First-principles data

Within DFT (r2SCAN), La4Pd3Zn [Pmm2] is found to have an optical reflectivity R at 450 nm of 43 %, an optical reflectivity R at 550 nm of 49 %, an optical reflectivity R at 633 nm of 54 % and an optical reflectivity R at 650 nm of 54 %. AgRuF6 [R-3] was studied in DFT (r2SCAN), where its c-axis hole effective mass equals 28 m₀. PdRuBr6 [C2/m] was studied in r2SCAN+rVV10, where its [10−1] hole mass equals 0.37 m₀, its [101] hole mass equals 5.2 m₀ and its m_h* (∥ b) equals 18 m₀. CaMg3Pd [Cmmm] was studied in DFT (r2SCAN), where its 3d-projected local density of states at the Fermi level per eV per calcium atom equals 0.67 and its 4d-projected local density of states at the Fermi level per eV per palladium atom equals 0.10. Within r2SCAN+rVV10, C12H33F12N6NaO12Si2 [P-1] is found to have an energy above the ground-state hull of 88 meV atom⁻¹, an atomisation energy per atom of 4.43 eV atom⁻¹ and a ρ of 1.97 g/cm^3. Sr2AgAu3 [Cm] was studied in DFT (r2SCAN), where its DOS at the Fermi level (SOC included) equals 0.30 per eV per atom. Rh2PdB2 [Cc] was studied in DFT (r2SCAN), where its CIELAB lightness equals 72, its CIELAB a* equals 6, its CIELAB yellow-blue coordinate b* equals 4 and its CIELAB chroma equals 7. Cs2Sn2Sb2Te [C2/m] was studied in r2SCAN+rVV10, where its real part of the dielectric constant at a wavelength of 633 nm equals 5.5 and its ε_2 at 633 nm equals 4.9. Within DFT (r2SCAN), LaNiBi [F-43m] is found to have an electron DOS effective mass of 3.1 m₀, an effective density of states in the conduction band at 300 K of 1.3e+20 cm^-3, a ΔE to next CB of 1.66 eV, an effective mass of a hole (m*_h) of 0.36 m₀, a hole DOS mass m_dh of 0.93 m₀ and an effective valence band density of states (300 K) of 2.3e+19 cm^-3. Within DFT (r2SCAN), Ti5O [C2/c] is found to have an imaginary part of the interband dielectric function at 0.5 eV of 52, an imaginary part of the interband dielectric function at 0.75 eV of 41, an imaginary part of the interband dielectric function at 1 eV of 37, an imaginary part of the interband dielectric function at 1.25 eV of 29, an imaginary part of the interband dielectric function at 1.5 eV of 30 and an imaginary part of the interband dielectric function at 2 eV of 26. La3Rh2Sn7 [Cmmm] was studied in DFT (r2SCAN), where its average volume of lanthanum atoms by Bader partitioning equals 24.0 Å^3, its average volume of rhodium atoms by Bader partitioning equals 22.8 Å^3 and its average volume of tin atoms by Bader partitioning equals 27.3 Å^3. Within r2SCAN+rVV10, MgHgSe2 [Pmn21] is found to have an average partial charge on magnesium by Bader partitioning of 1.65 e, an average partial charge on mercury by Bader partitioning of 0.44 e and an average partial charge on selenium by Bader partitioning of -1.04 e. Within DFT (r2SCAN), Sr2AgZn [P4/mmm] is found to have a real part of the dielectric constant at a wavelength of 633 nm of -4.9 and an ε_2 at 633 nm of 5.9. Within DFT (r2SCAN), La4In3Ge [Pmm2] is found to have a lanthanum 5d occupation number per atom of 2.0, a mean energy of the filled lanthanum 5d states measured from the Fermi level of -1.39 eV, a lanthanum 4f occupation number per atom of 0.1, a mean energy of the filled lanthanum 4f states measured from the Fermi level of -1.01 eV, an indium 5s occupation number per atom of 1.1 and a mean energy of the filled indium 5s states measured from the Fermi level of -5.24 eV. Ni3Pd4Cu [C2/m] was studied in DFT (r2SCAN), where its ρλ along the worst axis equals 12.2 ×10⁻¹⁶ Ω m² and its spin polarization P of the electric current equals 63 %. Ta2MnSi3 [P63/mmc] was studied in DFT (r2SCAN), where its DOS at the Fermi level (SOC included) equals 0.37 per eV per atom and its E_coh (SOC) equals 5.82 eV atom⁻¹.